Simulation summary

PBEsol on rescaled r²SCAN geometries predicts that a free-standing 0.72 nm thick (110) film of Al3Sc (Pm-3m) (5 atomic layers, both faces Al-terminated, 300 K, current along [001]) (remark: not checked against measurements) has a ballistic conductance per unit width of 7.58 G₀/nm, a ballistic conductance per unit cross-sectional area of 0.815 ×10¹⁵ S/m², a ballistic conductance per area normalized to the bulk value of 1.40 and a (σ/τ)/(σ/τ)_bulk at equal constant τ of 1.02. r2SCAN gives an isolated 1.14 nm thick (110) slab of WSi2 (I4/mmm) (5 atomic layers, 300 K, current along [1-1-1]) (remark: not checked against measurements) a ballistic conductance per unit width of 5.90 G₀/nm, a ballistic conductance per unit cross-sectional area of 0.402 ×10¹⁵ S/m², a ballistic conductance per area normalized to the bulk value of 2.64 and a (σ/τ)/(σ/τ)_bulk at equal constant τ of 1.35. r2SCAN predicts that an isolated 1.17 nm thick (010) slab of NiSi (Pnma) (7 atomic layers, with 3.5 N atoms/nm² adsorbed in an ordered layer on the top face, 300 K, current along [001]) (remark: not checked against measurements) has a ballistic conductance per unit width of 4.50 G₀/nm, a ballistic conductance per unit cross-sectional area of 0.298 ×10¹⁵ S/m², a ballistic conductance per area normalized to the bulk value of 0.594, a (σ/τ)/(σ/τ)_bulk at equal constant τ of 0.294 and a fraction of the adsorbate-free film's ballistic conductance along the same lattice direction of 0.669. PBEsol on rescaled r²SCAN geometries predicts that an isolated 1.11 nm thick (0001) slab of MoP (P-6m2) (7 atomic layers, both faces Mo-terminated, with 5.5 N atoms/nm² adsorbed in an ordered layer on the top face, 300 K, current along [11-20]) (remark: not checked against measurements) has a ballistic conductance per unit width of 6.84 G₀/nm, a ballistic conductance per unit cross-sectional area of 0.479 ×10¹⁵ S/m², a ballistic conductance per area normalized to the bulk value of 0.763, a (σ/τ)/(σ/τ)_bulk at equal constant τ of 0.316 and a fraction of the adsorbate-free film's ballistic conductance along the same lattice direction of 0.703. RPBE on rescaled r²SCAN geometries predicts that an isolated 0.63 nm thick (110) slab of RuAl (Pm-3m) (3 atomic layers, with 7.9 H atoms/nm² adsorbed in an ordered layer on the top face, 300 K, current along [1-10]) (remark: not checked against measurements; functionals differ widely on its moments) has a ballistic conductance per unit width of 6.08 G₀/nm, a ballistic conductance per unit cross-sectional area of 0.735 ×10¹⁵ S/m², a ballistic conductance per area normalized to the bulk value of 0.554, a (σ/τ)/(σ/τ)_bulk at equal constant τ of 0.428 and a fraction of the adsorbate-free film's ballistic conductance along the same lattice direction of 0.840. RPBE on rescaled r²SCAN geometries gives a free-standing 1.15 nm thick (100) film of ZrN (Fm-3m) (5 atomic layers, 300 K, current along [011]) (remark: not checked against measurements) a ballistic conductance per unit width of 15.0 G₀/nm, a ballistic conductance per unit cross-sectional area of 1.01 ×10¹⁵ S/m², a ballistic conductance per area normalized to the bulk value of 0.903 and a (σ/τ)/(σ/τ)_bulk at equal constant τ of 0.801. r2SCAN predicts that an isolated 1.84 nm thick (110) slab of CuAl2 (I4/mcm) (17 atomic layers, both faces Al-terminated and cut 1.35 Å above the next Al layer, with 4.9 N atoms/nm² adsorbed in an ordered layer on the top face, 300 K, current along [001]) (remark: not checked against measurements) has a ballistic conductance per unit width of 13.2 G₀/nm, a ballistic conductance per unit cross-sectional area of 0.558 ×10¹⁵ S/m², a ballistic conductance per area normalized to the bulk value of 0.500, a (σ/τ)/(σ/τ)_bulk at equal constant τ of 0.314 and a fraction of the adsorbate-free film's ballistic conductance along the same lattice direction of 0.679. RPBE on rescaled r²SCAN geometries predicts that an isolated 0.64 nm thick (100) slab of TiN (Fm-3m) (3 atomic layers, with 5.6 F atoms/nm² adsorbed in an ordered layer on the top face, 300 K, current along [001]) (remark: not checked against measurements) has a ballistic conductance per unit width of 6.93 G₀/nm, a ballistic conductance per unit cross-sectional area of 0.838 ×10¹⁵ S/m², a ballistic conductance per area normalized to the bulk value of 0.763, a (σ/τ)/(σ/τ)_bulk at equal constant τ of 0.647 and a fraction of the adsorbate-free film's ballistic conductance along the same lattice direction of 0.794. r2SCAN gives an isolated 2.36 nm thick (001) slab of NbAs (I41md) (16 atomic layers, unlike faces with the top one Nb-terminated, 300 K, current along the less conductive in-plane <100> axis) (remark: not checked against measurements; magnetic here, unlike the bulk, perhaps spuriously) a ballistic conductance per unit width of 5.60 G₀/nm, a ballistic conductance per unit cross-sectional area of 0.184 ×10¹⁵ S/m², a ballistic conductance per area normalized to the bulk value of 3.65, a (σ/τ)/(σ/τ)_bulk at equal constant τ of 2.83 and a majority-spin fraction of the ballistic conductance of 53 %. PBEsol on rescaled r²SCAN geometries gives an isolated 1.75 nm thick (100) slab of CoSi (P213) (32 atomic layers, both faces Co/Si-terminated and cut 0.87 Å above the next Co/Si layer, 300 K, current along the less conductive in-plane <100> axis) (remark: not checked against measurements; functionals differ widely on its moments) a ballistic conductance per unit width of 4.47 G₀/nm, a ballistic conductance per unit cross-sectional area of 0.197 ×10¹⁵ S/m², a ballistic conductance per area normalized to the bulk value of 2.61 and a (σ/τ)/(σ/τ)_bulk at equal constant τ of 2.17. r2SCAN gives a free-standing 1.84 nm thick (111) film of CoSi2 (Fm-3m) (18 atomic layers, both faces Si-terminated and cut 0.77 Å above the next Co layer, with 8.2 O atoms/nm² adsorbed in an ordered layer on the top face, 300 K, current along [10-1]) (remark: not checked against measurements) a conductance per unit width in the ballistic limit (Fermi energy shifted by -0.2 eV) of 17.8 G₀/nm, a conductance per unit width in the ballistic limit (Fermi energy shifted by -0.1 eV) of 17.0 G₀/nm, a conductance per unit width in the ballistic limit (Fermi energy shifted by +0.1 eV) of 16.6 G₀/nm and a conductance per unit width in the ballistic limit (Fermi energy shifted by +0.2 eV) of 15.3 G₀/nm. r2SCAN predicts that an isolated 1.11 nm thick (111) slab of Ir (Fm-3m) (5 atomic layers, 300 K, current along [10-1]) (remark: not checked against measurements; its moments are unsure) has a ballistic conductance per unit width of 26.0 G₀/nm, a ballistic conductance per unit cross-sectional area of 1.81 ×10¹⁵ S/m², a ballistic conductance per area normalized to the bulk value of 0.904 and a (σ/τ)/(σ/τ)_bulk at equal constant τ of 0.756. PBEsol on rescaled r²SCAN geometries gives an isolated 0.4 nm thick (100) slab of Al (Fm-3m) (2 atomic layers, 300 K, current along [001]) (remark: not checked against measurements) a conductance per unit width in the ballistic limit (Fermi energy shifted by -0.2 eV) of 8.79 G₀/nm, a conductance per unit width in the ballistic limit (Fermi energy shifted by -0.1 eV) of 8.83 G₀/nm, a conductance per unit width in the ballistic limit (Fermi energy shifted by +0.1 eV) of 8.99 G₀/nm and a conductance per unit width in the ballistic limit (Fermi energy shifted by +0.2 eV) of 9.59 G₀/nm. RPBE on rescaled PBEsol geometries predicts that an isolated 0.8 nm thick (110) slab of CoAl (Pm-3m) (4 atomic layers, with 8.9 N atoms/nm² adsorbed in an ordered layer on the top face, 300 K, current along [1-10]) (remark: not checked against measurements) has a ballistic conductance per unit width of 4.47 G₀/nm, a ballistic conductance per unit cross-sectional area of 0.427 ×10¹⁵ S/m², a ballistic conductance per area normalized to the bulk value of 1.02, a (σ/τ)/(σ/τ)_bulk at equal constant τ of 0.562 and a fraction of the adsorbate-free film's ballistic conductance along the same lattice direction of 0.777. RPBE on rescaled r²SCAN geometries predicts that a free-standing 0.53 nm thick (001) film of TiSi2 (Cmcm) (3 atomic layers, 300 K, current along [1-10]) (remark: not checked against measurements) has a ballistic conductance per unit width of 4.41 G₀/nm, a ballistic conductance per unit cross-sectional area of 0.632 ×10¹⁵ S/m², a ballistic conductance per area normalized to the bulk value of 2.66 and a (σ/τ)/(σ/τ)_bulk at equal constant τ of 4.36. PBEsol on rescaled r²SCAN geometries predicts that an isolated 1.14 nm thick (001) slab of TaP (I41md) (8 atomic layers, unlike faces with the top one Ta-terminated, 300 K, current along the more conductive in-plane <100> axis) (remark: not checked against measurements; functionals differ widely on its moments) has a ballistic conductance per unit width of 10.3 G₀/nm, a ballistic conductance per unit cross-sectional area of 0.703 ×10¹⁵ S/m², a ballistic conductance per area normalized to the bulk value of 13.8 and a (σ/τ)/(σ/τ)_bulk at equal constant τ of 8.84.